Computed values

[r2SCAN ΔSCF] amorphous Ga-Zn oxide (Ga:Zn = 1:1), Zn atom (neighbours O at 1.88, 1.94, 2.03 and 2.12 Å; nearest metal Ga at 2.81 Å; 2.55 Å from the defect) at an O vacancy (charge +2; the missing O was bonded to 1 Ga and 2 Zn; nearest metals Zn at 2.5 Å, Zn at 2.5 Å, Ga at 2.8 Å, Ga at 3.1 Å and Ga at 3.4 Å) (remark: not checked against measurements; a learned potential made the glass; includes a lasting rearrangement of the glass; without the cell's charged background, about 0.2 eV higher per unit of positive charge): core-level Zn 2p binding-energy shift (relative to its element's mean in the defect-free film) = 0.42 eV
[PBEsol + non-self-consistent spin-orbit coupling on rescaled r2SCAN geometries] Pd1 Si1 [Pnma], suspended (100)-oriented film, 0.56 nm in thickness,, 8 atomic layers, both faces Si-terminated and cut 0.97 Å above the next Pd layer, 300 K, current along [010] (remark: not checked against measurements): ballistic conductance per width (Fermi level shifted by -0.2 eV) = 3.09 G₀/nm, ballistic conductance per width (Fermi level shifted by -0.1 eV) = 2.93 G₀/nm, ballistic conductance per width (Fermi level shifted by +0.1 eV) = 3.21 G₀/nm, ballistic conductance per width (Fermi level shifted by +0.2 eV) = 3.59 G₀/nm
[r2SCAN] Co1 Si1 [P213], suspended (110)-oriented film, 0.62 nm in thickness,, 12 atomic layers, both faces Si-terminated and cut 0.58 Å above the next Co/Si layer, with 3.7 N atoms/nm² adsorbed in an ordered layer on the top face, 300 K, current along [001], by projection on atomic spheres (remark: magnetic here, unlike the bulk, perhaps spuriously; functionals differ widely on its moments; the adsorbed layer is unstable against desorbing as molecules): share of the ballistic conductance (layer 12 from the top, Si) = 3.5 %
[r2SCAN+rVV10//rev-vdW-DF2] reaction Sc(acac)2* → Sc(CH3C(O)CHC(CH2)O)(acac)* + H* on Sc/Si-terminated ScSi(010) (axes c < a < b), acac: acetylacetonate (remark: the same calculation in rev-vdW-DF2 missed its lab check): activation barrier from the adsorbed reactant = 0.87 eV
[r2SCAN] a-In-Ga-O (cation ratio In:Ga = 1:2), O atom (bonded to 1 In and 2 Ga; 2.92 Å from the defect) at an O vacancy (charge +2; the missing O was bonded to 2 In and 2 Ga; nearest metals Ga at 2.3 Å, In at 2.4 Å, Ga at 2.4 Å, In at 2.4 Å and Ga at 3.3 Å) (remark: not checked against measurements; a learned potential made the glass; without the cell's charged background, about 0.2 eV higher per unit of positive charge; with the core hole its sign may differ): initial-state O 1s binding-energy shift (relative to its element's mean in the defect-free film) = 0.05 eV, initial-state O 1s binding-energy shift (relative to the same atom without the defect) = 0.29 eV
[r2SCAN+rVV10] free-standing (110) slab of tetragonal (P42/nmc) HfO2 with 8 cation layers, indexed on a 3.6 × 3.6 × 5.2 Å cell, bare (remark: not checked against measurements; it may have no barrier to the lower form; only metastable): mean cation Bader charge in cation layer 1 (counted from the face with the higher vacuum level) = 2.59 e, mean cation Bader charge in cation layer 2 (counted from the face with the higher vacuum level) = 2.66 e, mean cation Bader charge in cation layer 3 (counted from the face with the higher vacuum level) = 2.67 e, mean cation Bader charge in cation layer 4 (counted from the face with the higher vacuum level) = 2.67 e, mean cation Bader charge in cation layer 5 (counted from the face with the higher vacuum level) = 2.67 e, mean cation Bader charge in cation layer 6 (counted from the face with the higher vacuum level) = 2.67 e
[PBE0-D3(BJ)//ωB97X-D3(BJ)] product complex of the gas-phase ligand exchange Rh(Me-amd)(CO)2 + SiH2Cl2 → RhCl(CO)2 + SiH2ClN(C(CH3)(NCH3))(CH3), singlet; Me-amd: N,N'-dimethylacetamidinate (remark: not checked against measurements): enthalpy at 298 K relative to the separated reactants = -77.4 kJ/mol
[LDA on r2SCAN+rVV10 geometries] a shorted capacitor of polar (Pca21) Hf0.5Zr0.5O2 (111) between Ir(111) electrodes, 6 cation planes thick, ordered alloy, fcc Ir strained to fit the film, abrupt single-domain model, polarization counted from cubic fluorite, with 1/2 O removed and 1/2 F added for each outermost cation at its top interface (remark: not checked against measurements): difference between the polarities in the two interfaces' mean electron barrier (polarized up minus down) = 0.03 eV, energy difference between the polarities (polarized up minus down) = -0.07 J/m²
[rev-vdW-DF2] OH-terminated α-cristobalite SiO2(101) with 4.9 single Si-OH groups per nm², band of the Si-O stretch of OH bonded to Si (mixed with the bend of OH bonded to Si; motion of the slab's own bonds; 5 modes per cell) at the reacting site before the step O-SiMe3* + SiCl4 → O-SiCl3* + SiMe3Cl (earlier: SiMe3(NMe2) binds at O-H and loses NMe2 as HNMe2), 1.6 nm² cell (remark: not checked against measurements): infrared intensity (per cell, field normal to the surface) = 360 km/mol
[HSE06] 3C-SiC, Au substitutional on Si, 3C polytype, charge -2, spin 1/2, about Cs symmetry, nucleus: C with 3 Si at 1.82 to 1.84 Å and 1 Au at 2.14 Å, with the most spin: principal ¹³C hyperfine value (smallest in size) = 9.35 MHz, principal ¹³C hyperfine value (middle in size) = 9.47 MHz, principal ¹³C hyperfine value (largest in size) = 97.4 MHz, core-polarization part of the isotropic ¹³C hyperfine coupling = -34.3 MHz
[harmonic transition-state theory on RPBE//rev-vdW-DF2] MoSi2(110) surface step SiClF3(a) → SiClF2(a) + F(a) (tetragonal phase, Mo/Si-terminated) (remark: DFT didn't follow the whole path; the reactant is unbound in this method, so this means little): log10 of the forward rate constant in s⁻¹ (200 °C) = 4.2, log10 of the forward rate constant in s⁻¹ (300 °C) = 5.7, log10 of the forward rate constant in s⁻¹ (400 °C) = 6.7
[PBEsol on r2SCAN+rVV10 geometries] free-standing (111) slab of polar orthorhombic (Pca21) HfO2 with 6 cation layers, polar axis c, with 1 × (OH⁻ added on the positive face and H⁺ added on the negative face), doped with 2 Y for Hf and 1 O vacancy per 45 Å² cell, dopants in the middle layers (remark: not checked against measurements; sensitive to the arrangement of H; its sign can depend on which middle layer the dopants took): change on doping in the vacuum-level step (polarization's positive face minus polarization's negative face) = 0.03 eV
[DD-RSH-CAM] cristobalite-like GeSe2 [I-42d], La substitutional on Ge (remark: less sure for a partly filled d or f shell; this method missed its lab check): transition level above valence band (+1/-1) = 1.18 eV, transition level below conduction band (+1/-1) = 1.67 eV
[r2SCAN-D4//ωB97X-D3(BJ)] the gas-phase dissociative ionization e⁻ + NbF5(SMe2) → NbF5 + Me2S⁺ + 2 e⁻ (remark: not checked against measurements): thermochemical threshold energy at 0 K = 9.28 eV
[r2SCAN+rVV10] freestanding (111)-oriented nonpolar Pbcn ZrO2 thin film with a thickness of 5 cation layers, indexed on a 5.0 × 5.6 × 5.2 Å cell, with 4 H2O taken up on each face per 48 Å² cell (remark: this method missed its lab check; the Pbcn crystal isn't quite a minimum; the bare film is only metastable): energy change from the bare film (per H2O taken up, negative if favorable) = -1.380 eV
[rev-vdW-DF2] reaction Al(EtCp)Cl* → Al(EtCp)* + Cl* on Al-terminated Ni2Al3(10-11): Al-Cl distance in the transition state (breaking bond) = 3.01 Å, magnitude of the transition state's imaginary frequency (rigid slab) = 24 cm-1, net Bader charge on the adsorbate in the transition state = -0.87 e, zero-point correction to the forward barrier = 0.06 eV
[DD-PBE0 on HSE06 geometries] alpha-Al2O3 [R-3c], Zn on Al's site next to a vacancy of O, charge +2, spin 1/2, about C1 symmetry, nucleus: O with 4 Al at 1.86 to 1.98 Å, 2.69 Å from the atom with the most spin, mean of 2 alike: isotropic ¹⁷O hyperfine coupling a = -2.95 MHz, axial ¹⁷O hyperfine coupling b (A∥ = a + 2b) = -3.66 MHz, quadrupole coupling eQVzz/h of ¹⁷O = 1.96 MHz, net spin on the atom (in its Voronoi cell) = 0.020 electrons
[ωB97X-D3(BJ)] gas-phase insertion Ni(tmeda)Cl2 + SiF2 → Ni(SiClF2)(tmeda)Cl, tmeda: tetramethylethylenediamine: Ni-Cl distance (reacting bond in the first reactant) = 2.21 Å, Ni-Cl Mayer bond order (reacting bond in the first reactant) = 0.83, Hirshfeld charge on the Ni in the first reactant = 0.28 e
[r2SCAN+rVV10] Li/Si co-doped zinc-blende AlN (2.08% Li and 4.17% Si, as fractions of cation sites), stress-free, one quasi-random Al45Si2LiN48 cell: effective coordination number of Al = 4.0, mean bond length of Al = 1.887 Å, effective coordination number of Li = 4.0, mean bond length of Li = 2.022 Å, effective coordination number of Si = 4.0, mean bond length of Si = 1.776 Å
[HSE06 on r2SCAN geometries] a-In-Ga-O (cation ratio In:Ga = 2:1), In atom (bonded to 5 O; to 6 O without the defect; 2.78 Å from the defect) at interstitial H (charge +1; as a hydroxyl; nearest metals In at 2.5 Å, In at 2.6 Å, In at 2.8 Å, Ga at 2.9 Å and In at 3.0 Å) (remark: such values missed their lab check, which had only other elements; a learned potential made the glass; includes a lasting rearrangement of the glass): quadrupole coupling C_Q of ¹¹⁵In = 247 MHz
[PBEsol] bare Si(100), with buckled dimers (p(2×2)), band of the bend of CH bonded to two C and Hf (mixed with the skeletal bend at CH bonded to two C and Hf; the 6th highest in wavenumber of 6 such; 4 modes per cell) at the reacting site after the step HfCp(NMe2)3 → Hf(C5H5)(NMe2)2* + NMe2*, 1.2 nm² cell (remark: the product may have lower forms): harmonic wavenumber (intensity-weighted mean) = 806 cm-1
[ωB97M-V//ωB97X-D3(BJ)] gaseous Co(allyl)(CO)2, name: (allyl)dicarbonylcobalt (remark: not checked against measurements; unsure, as CCSD(T) disagrees; the double hybrid and the other functionals disagree): vertical ionization energy = 6.86 eV, adiabatic ionization energy = 6.57 eV
[r2SCAN+rVV10 on rev-vdW-DF2 geometries] clean ruthenium (0001) surface, ordered monolayer of the alcohol C10H5F17O (R-OH → RO* + ½ H2, R = 1H,1H,2H,2H-perfluorodecyl), 3.17 molecules per nm², 2 per cell (remark: this kind of calculation missed its lab check; such changes were mostly too negative): change in work function on coating = 0.05 eV
[harmonic transition-state theory on rev-vdW-DF2] elementary step Co(CO)3(NO)* → Co(CO)3* + NO* over the Si termination of CoSi2(111) in the presence of preadsorbed chlorine (8.1 atoms/nm²), 1.12 nm² cell (remark: this method missed its lab check on clean surfaces' barriers; the surface itself rearranges; only an estimate, as no saddle converged; may be too fast, as any rise to the separated fragments isn't counted): log10 of the forward rate constant in s⁻¹ (200 °C) = -12.7, log10 of the forward rate constant in s⁻¹ (300 °C) = -8.1, log10 of the forward rate constant in s⁻¹ (400 °C) = -4.9, log10 of the reaction probability per collision from the gas (300 °C, if the layer doesn't block it) = -22.7
[LC-ωPBE + transition-state theory with a kT/h prefactor] Ge3≡Ge• dangling bond near the GeO2/Ge(001) interface, 1.5 Å into the Ge from interface 2, total charge 0, reaction: Ge• + H2O → Ge-OH + H (remark: one path at one site in one model; more than one step, with one saddle converged; not checked against measurements): log10 of the zero-point-corrected forward rate per second (at 125 °C) = -2.5, log10 of the zero-point-corrected forward rate per second (at 400 °C) = 4.0
[HSE06] wurtzite GaN [P63mc], Fe substitutional on Ga next to a Ge substitutional on Ga, net spin 5 μB at charge +1 and 4 μB at charge 0 (remark: such values missed their lab check): relaxation energy (charge +1, from the geometry of charge 0) = 0.55 eV, Huang Rhys factor (charge +1, from the geometry of charge 0) = 7.8, effective phonon energy (charge +1, along the +1/0 configuration coordinate) = 65 meV, relaxation energy (charge 0, from the geometry of charge +1) = 0.53 eV, Huang Rhys factor (charge 0, from the geometry of charge +1) = 7.9, effective phonon energy (charge 0, along the +1/0 configuration coordinate) = 61 meV
[r2SCAN] ordered Hf0.5Zr0.5O2 [Pc], C substitutional on O next to an Y substitutional on Hf, polar orthorhombic phase, Hf and Zr in alternate (001) planes, charge +1, on the O site with 2 Zr at 2.04 to 2.16 Å and 1 Hf at 2.13 Å: Bader charge of O (one atom 2.3 Å from the defect's centre) = -1.22 e, Bader charge of O (one atom 2.4 Å from the defect's centre) = -1.35 e, Bader charge of Zr (one atom 2.4 Å from the defect's centre) = 2.45 e, Bader charge of O (one atom 2.5 Å from the defect's centre) = -1.33 e, Bader charge of Zr (one atom 2.5 Å from the defect's centre) = 2.56 e, Bader charge of O (one atom 2.6 Å from the defect's centre) = -1.35 e
[r2SCAN] a-In-Ga-O (cation ratio In:Ga = 1:5), Ga atom (bonded to 4 O; 3.44 Å from the defect) at interstitial H (charge -1; as a hydroxyl; nearest metals Ga at 2.6 Å, In at 2.7 Å, Ga at 2.8 Å, Ga at 3.1 Å and Ga at 3.2 Å) (remark: such values missed their lab check; a learned potential made the glass; metals trap two of the electrons, and in HSE06 such forms are almost never as stable as charge +1; includes a lasting rearrangement of the glass; the sign means little, as η is near 1): quadrupole coupling C_Q of ⁷¹Ga = -11.8 MHz, field-gradient asymmetry η = 0.96
[r2SCAN on r2SCAN+rVV10 geometries] pristine wurtzite ZnO(10-10), surface Zn atom (bonded to 3 O, and to O of the adsorbate; level with the adsorbate-free surface's top heavy atom; one of 2 alike) beside reacted hexafluoroacetylacetone (enol) (split into C5HF6O2 (on Zn) and H (on O)), coverage 0.75 per nm² (remark: other products may be lower): Bader charge of Zn (ground state) = 1.31 e, Bader charge of Zn (with the core hole, counting its charge) = 1.90 e, range of the initial-state Zn 2p3/2 shifts over the like atoms (highest less lowest) = 0.30 eV
[PW6B95-D3(BJ)//ωB97X-D3(BJ)] gas-phase adduct of W(CH3)6 with N2H4 preceding protonolysis to W(NH2NH)(CH3)5 and CH4, singlet (remark: not checked against measurements): enthalpy at 298 K relative to the separated reactants = -43.7 kJ/mol
[HSE06 (relaxed in HSE06) + transition-state theory with r2SCAN prefactors] interstitial H in amorphous In-Ti oxide (In:Ti = 5:1), 155-atom sample no. 5 (remark: a learned potential made the glass; the activation energy is too high, to judge by measurements on In-Ga-Zn oxides): log10 of the defect's diffusivity in cm²/s (charge +1, at 100 °C) = -18.1, log10 of the defect's diffusivity in cm²/s (charge +1, at 200 °C) = -14.5, log10 of the defect's diffusivity in cm²/s (charge +1, at 300 °C) = -12.1, log10 of the defect's diffusivity in cm²/s (charge +1, at 400 °C) = -10.4
[HSE06] B-Nb2O5, Au at an interstitial site (remark: this charge state isn't settled): distance from the Au atom to its nearest neighbour, O (charge +5) = 1.93 Å, distance from the Au atom to its nearest neighbour, O (charge +3) = 1.97 Å, distance from the Au atom to its nearest neighbour, O (charge +1) = 2.01 Å